Computed values

At the DFT-r2SCAN level, Mg1 Rh3 Ti2 (#123) shows an electrons per atom (filled shells, Ti 3d) of 2.7, a band centre from the Fermi level (filled shells, Ti 3d) of -3.13 eV, an electrons per atom (filled shells, Rh 4d) of 8.4 and a band centre from the Fermi level (filled shells, Rh 4d) of -3.43 eV.